crystal, symmetry, case, theory, remark, energy of substitution [eV]
trigonal Zn5MgS3Te3, P3m1, "As-on-S substitution (site 1 of 3), 1-in-9 replacement", PBEsol, -, 1.7
tetragonal barium tantalum ruthenium arsenide BaTaRuAs2, I-4m2, "Ga-on-As substitution, 1-in-10 replacement", PBEsol, -, 1.2
monoclinic CuBaSi2P3, P21/m, "Pb-on-Si substitution, 1-in-8 replacement", HSE06, -, 1.8
Sr3V2O8, R-3m, "Ti substituting for Sr (10-fold site), 1 in 6", mBEEF, doubtful: it includes the strain energy of another functional's geometry, 3.9
orthorhombic Sr2SiO4, Fddd, "Ga-on-Si substitution, 1-in-6 replacement", r2SCAN+rVV10, -, 6.3
monoclinic cesium gallium selenide CsGaSe2, C2/c, "Si-on-Ga substitution, 1-in-8 replacement", PET-OMat-S (machine-learned potential), -, 0.8
S, P3221, "Ag substituting for S, 1 in 54", PBEsol, -, 0.9
tetragonal Sn6SiO8, I-4m2, "Na-on-Sn substitution, 1-in-12 replacement", HSE06, doubtful: it includes the strain energy of another functional's geometry, -0.1
monoclinic Al2Ga4P3Sb3, Cm, "Ge-on-Al substitution (next to 2 P and 2 Sb), 1-in-6 replacement", r2SCAN+SOC, -, 1.7
Pd5Cu2Sb, Fmmm, "Zn substituting for Cu, 1 in 8", LDA, doubtful: it includes the strain energy of another functional's geometry, -1.3
monoclinic rubidium silver sulfide Rb2Ag4S3, C2/m, "I-on-S substitution (site 3 of 3), 1-in-12 replacement", r2SCAN+rVV10, -, 0.5
Cr3Si-type PtTi3, -, "Mg-on-Pt substitution, 1-in-8 replacement", HSE06, doubtful: it includes the strain energy of another functional's geometry, 3.7
orthorhombic CdAg2GeS4, Pmn21, "vanadium-on-Ag substitution, 1-in-8 replacement", r2SCAN, -, 0.1
Nb2TiC3, C2/m, "N substituting for C (site 1 of 2), 1 in 18", PBEsol, -, -1.5
tetragonal TaRuPd2 intermetallic, P4/mmm, "Zr-on-Ta substitution, 1-in-8 replacement", MACE-MPA-0 (machine-learned potential), -, -0.6
ScIn2N3, P-3m1, "Mg substituting for Sc, 1 in 4", PBEsol, -, 3.4
hexagonal hafnium germanide Hf5Ge3, P63/mcm, "Nb-on-Hf substitution (8-fold site), 1-in-20 replacement", PET-OMat-S (machine-learned potential), -, 0.0
Co2AlSi2, P-3m1, "Pd substituting for Co, 1 in 12", r2SCAN, -, 0.3
orthorhombic zirconium silicide Zr5Si3, Fmmm, "Mo-on-Zr substitution (14-fold site), 1-in-20 replacement", TM, doubtful: it includes the strain energy of another functional's geometry, 0.2
cubic Ag7Al intermetallic, Fm-3m, "Ge-on-Al substitution, 1-in-4 replacement", r2SCAN, -, 0.7
ZrNi2Si2, I4/mmm, "Ta substituting for Zr, 1 in 5", r2SCAN, -, 1.7
Hf2Zn, I4/mmm, "Ti substituting for Hf, 1 in 18", r2SCAN+SOC, doubtful: it includes the strain energy of another functional's geometry, 0.2
cubic perovskite URbO3, -, "Cs-on-Rb substitution, 1-in-8 replacement", HSE06, -, 0.5
Au4CuSn3, P-6m2, "Cd substituting for Cu, 1 in 4", r2SCAN, -, -1.0
tetragonal lutetium copper arsenide LuCuAs2, P4/nmm, "Mn-on-Cu substitution, 1-in-8 replacement", SevenNet-0 (machine-learned potential), -, -0.1
rhombohedral Au7In6Sn2 intermetallic, R3, "Sb-on-Sn substitution (10-fold site), 1-in-4 replacement", r2SCAN+SOC, doubtful: it includes the strain energy of another functional's geometry, -0.1
TaS2, R-3m, "Cu substituting for Ta, 1 in 8", rVV10, -, 3.0
majindeite (Mo3Mg2O8), -, "Cu-on-Mg substitution (6-fold site), 1-in-4 replacement", PBEsol, doubtful: a label or description may not fit the structure that was computed, 5.0
G-phase Al12Mn, -, "Co-on-Mn substitution, 1-in-4 replacement", PBEsol, -, 0.1
tetragonal NbMo7 intermetallic, P4/mmm, "Ti-on-Mo substitution (site 1 of 4), 1-in-28 replacement", HSE06, -, -0.6
trigonal titanium molybdenum telluride TiMoTe4, P-3m1, "Se-on-Te substitution (site 1 of 4), 1-in-24 replacement", PET-MAD-S 1.6 (machine-learned potential), doubtful: it includes the strain energy of another functional's geometry, -0.7
Si-III, -, "substitutional Ir atom, 1-in-64 replacement", PET-OMat-S (machine-learned potential), -, -0.2